PBEsol+DMFT run on VGa2O4 in Imma, Nb substituting for V, 1 in 4 finished: largest lasting moment of a d shell in the paramagnet = 2.901 μB, largest instantaneous moment of a d shell = 2.984 μB
PBEsol+DMFT run on PbRuTeO6(11-20) slab in P312, No. 149, 5.3-Å-thick slab finished: largest lasting moment of a d shell in the paramagnet = 0.249 μB, largest instantaneous moment of a d shell = 1.552 μB
PBEsol+DMFT run on Rh2AgSn4(10-11) slab in R-3m, No. 166, 3.6-Å-thick slab finished: largest lasting moment of a d shell in the paramagnet = 0.056 μB, largest instantaneous moment of a d shell = 1.123 μB, mass enhancement of the quasiparticles = 1.046
PBEsol+DMFT run on L12 ScRh3(1 1 1) slab, 4.5-Å-thick slab finished: largest lasting moment of a d shell in the paramagnet = 0.149 μB, largest instantaneous moment of a d shell = 1.250 μB, mass enhancement of the quasiparticles = 1.202
PBEsol+DMFT run on Zr2Ti2CrN5(1 1 0) slab in I4mm, No. 107, 8.7-Å-thick slab (remark: not the ground state) finished: largest lasting moment of a d shell in the paramagnet = 3.848 μB, largest instantaneous moment of a d shell = 3.980 μB
PBEsol+DMFT run on Rh3Ni in Pm-3m, No. 221 finished: largest lasting moment of a d shell in the paramagnet = 0.288 μB, largest instantaneous moment of a d shell = 1.302 μB, mass enhancement of the quasiparticles = 1.485
PBEsol+DMFT run on Ti2TaZn in P4/mmm, (110) surface, 4.5 Å film finished: largest lasting moment of a d shell in the paramagnet = 0.297 μB, largest instantaneous moment of a d shell = 1.711 μB, mass enhancement of the quasiparticles = 1.215
PBEsol+DMFT run on Mn3Pt(3 1 1) slab in Pm-3m, No. 221, 4.3-Å-thick slab finished: largest lasting moment of a d shell in the paramagnet = 3.721 μB, largest instantaneous moment of a d shell = 3.847 μB
PBEsol+DMFT run on Co4Cu in I4/mmm, No. 139, neutral v_Cu center, cell size N_atoms = 25 finished: largest lasting moment of a d shell in the paramagnet = 1.092 μB, largest instantaneous moment of a d shell = 1.702 μB
PBEsol+DMFT run on Ta2WMoS8 in P-6m2 finished: largest lasting moment of a d shell in the paramagnet = 0.050 μB, largest instantaneous moment of a d shell = 1.740 μB
PBEsol+DMFT run on Sc3TaNb2C6(0 1 0) slab in C2/m, No. 12, 4.8-Å-thick slab finished: largest lasting moment of a d shell in the paramagnet = 0.096 μB, largest instantaneous moment of a d shell = 1.675 μB, mass enhancement of the quasiparticles = 1.036
PBEsol+DMFT run on Sc3Ru2In3 in P31m, No. 157, neutral v_Sc center, cell size N_atoms = 24 finished: largest lasting moment of a d shell in the paramagnet = 0.103 μB, largest instantaneous moment of a d shell = 1.482 μB